tetragonal CoPt(100)/cubic Ho$_{2}$O$_{3}$(110) interface; r2SCAN+rVV10 with HSE06 band edges (remark: this method failed a lab check: a barrier's change between two metals on one substrate; 4f levels left out); Schottky barrier Φ$_{n}$: 1.84 eV; Schottky barrier Φ$_{p}$: 3.70 eV
Cmcm Hf3AlN(001) on Pnma LaYO3(100); r2SCAN+rVV10 with HSE06 band edges (remark: this method failed a lab check: a barrier's change between two metals on one substrate); Schottky barrier Φ$_{n}$: 2.03 eV; Schottky barrier Φ$_{p}$: 4.33 eV
interface between NbAu$_{2}$ and 4H-SiC(000$\bar{1}$); r2SCAN with HSE06 band edges (remark: this method failed its lab check); Schottky barrier Φ$_{n}$: 1.44 eV; Schottky barrier Φ$_{p}$: 1.70 eV
LaRh2 on c-BN(110); r2SCAN with HSE06 band edges (remark: this method failed its lab check); Schottky barrier Φ$_{n}$: 2.24 eV; Schottky barrier Φ$_{p}$: 3.54 eV
interface between TaSi$_{2}$ and Si(110); r2SCAN with HSE06 band edges (remark: this method failed its lab check); Schottky barrier Φ$_{n}$: 0.49 eV; Schottky barrier Φ$_{p}$: 0.63 eV [measured: TaSi2 on Si: Schottky barrier for electrons = 0.59 eV (n-type), Schottky barrier for holes = 0.715 eV (p-type Si, C-V)]
SiGe with an a-Mg$_{2}$Ta$_{2}$O$_{7}$ overlayer; r2SCAN with hybrid band edges (remark: a learned potential made the glass; this method failed its lab check); conduction band offset ΔE$_{c}$ (positive if lower in SiGe): 1.897 eV; valence band offset ΔE$_{v}$ (positive if lower in Mg$_{2}$Ta$_{2}$O$_{7}$): 3.516 eV
amorphous MgO on GaSb; r2SCAN with hybrid band edges (remark: a learned potential made the glass; this method failed its lab check); conduction band offset ΔE$_{c}$ (positive if lower in GaSb): 1.693 eV; valence band offset ΔE$_{v}$ (positive if lower in MgO): 3.451 eV
tetragonal Zr$_{9}$S$_{2}$(001)/trigonal ZrSe$_{2}$(0001) interface; r2SCAN+rVV10 with HSE06 band edges (remark: this method failed a lab check: a barrier's change between two metals on one substrate); Schottky barrier Φ$_{n}$: 0.13 eV; Schottky barrier Φ$_{p}$: 0.71 eV
interface between W$_{2}$B and InAs(001); r2SCAN with HSE06 band edges (remark: this method failed its lab check); Schottky barrier Φ$_{n}$: -0.36 eV; Schottky barrier Φ$_{p}$: 0.61 eV
monoclinic Ir$_{4}$Si$_{5}$(001)/tetragonal BaHfN$_{2}$(001) interface; r2SCAN+rVV10 with HSE06 band edges (remark: this method failed a lab check: a barrier's change between two metals on one substrate); Schottky barrier Φ$_{n}$: 0.13 eV; Schottky barrier Φ$_{p}$: 2.01 eV
orthorhombic SrSn(010)/cubic GaAs(110) interface; r2SCAN+rVV10 with HSE06 band edges (remark: this method failed a lab check: a barrier's change between two metals on one substrate); Schottky barrier Φ$_{n}$: 0.40 eV; Schottky barrier Φ$_{p}$: 0.91 eV
Pm-3m Cu3Au(110) on R-3m B6As(10-11); r2SCAN+rVV10 with HSE06 band edges (remark: this method failed a lab check: a barrier's change between two metals on one substrate); Schottky barrier Φ$_{n}$: 1.77 eV; Schottky barrier Φ$_{p}$: 1.62 eV
P-3m1 Sb2Te(0001) on Pnma Ca3SiO(110); r2SCAN+rVV10 with HSE06 band edges (remark: this method failed a lab check: a barrier's change between two metals on one substrate); Schottky barrier Φ$_{n}$: 0.92 eV; Schottky barrier Φ$_{p}$: -0.37 eV
Ir(111) deposited on LaPO$_{4}$(001); r2SCAN+rVV10 with HSE06 band edges; Schottky barrier Φ$_{n}$: 3.80 eV
interface between Cr$_{3}$Ge and SiGe(110); r2SCAN with HSE06 band edges; Schottky barrier Φ$_{n}$: 0.69 eV; Schottky barrier Φ$_{p}$: 0.34 eV
cubic LaPb$_{3}$(110)/half-Heusler YNiSb(110) interface; r2SCAN+rVV10 with HSE06 band edges (remark: this method failed a lab check: a barrier's change between two metals on one substrate); Schottky barrier Φ$_{n}$: 0.18 eV; Schottky barrier Φ$_{p}$: 0.22 eV
cubic HfN(100)/orthorhombic Sc$_{2}$S$_{3}$(001) interface; r2SCAN+rVV10 with HSE06 band edges (remark: this method failed a lab check: a barrier's change between two metals on one substrate); Schottky barrier Φ$_{n}$: 0.20 eV; Schottky barrier Φ$_{p}$: 1.73 eV
interface between LaB$_{6}$ and c-BN(110); r2SCAN with HSE06 band edges (remark: this method failed its lab check); Schottky barrier Φ$_{n}$: 1.98 eV; Schottky barrier Φ$_{p}$: 3.80 eV
cubic ZrN(100)/hexagonal Na$_{3}$Sb(0001) interface; r2SCAN+rVV10 with HSE06 band edges (remark: this method failed a lab check: a barrier's change between two metals on one substrate); Schottky barrier Φ$_{n}$: -0.46 eV; Schottky barrier Φ$_{p}$: 1.35 eV
orthorhombic Nb$_{2}$C(100)/trigonal MgAl$_{2}$C$_{2}$(10$\bar{1}$1) interface; r2SCAN+rVV10 with HSE06 band edges (remark: this method failed a lab check: a barrier's change between two metals on one substrate); Schottky barrier Φ$_{n}$: 1.38 eV; Schottky barrier Φ$_{p}$: 1.15 eV
PdSi on AlAs(001); r2SCAN with HSE06 band edges (remark: this method failed a lab check: a barrier's change between two contacts on one III–V crystal; this method failed a lab check: a barrier's change between two nitrides or other such compounds on Si or Ge); Schottky barrier Φ$_{n}$: 0.96 eV; Schottky barrier Φ$_{p}$: 1.03 eV
Ta2Si on Cd2SeTe(001); r2SCAN with HSE06 band edges (remark: this method failed its lab check); Schottky barrier Φ$_{n}$: -0.19 eV; Schottky barrier Φ$_{p}$: 1.28 eV
cubic TiIr$_{3}$(100)/rock-salt MgO(100) interface; r2SCAN+rVV10 with HSE06 band edges (remark: this method failed a lab check: a barrier's change between two metals on one substrate); Schottky barrier Φ$_{n}$: 3.78 eV; Schottky barrier Φ$_{p}$: 2.92 eV
interface between Rh and AlSb(001); r2SCAN with HSE06 band edges (remark: this method failed a lab check: a barrier's change between two contacts on one III–V crystal; this method failed a lab check: a barrier's change between two nitrides or other such compounds on Si or Ge); Schottky barrier Φ$_{n}$: 1.04 eV; Schottky barrier Φ$_{p}$: 0.53 eV